Calculations on N2TiZr in P-6m2 with DFT (LDA) yield a volume of 10.4 Å³/atom.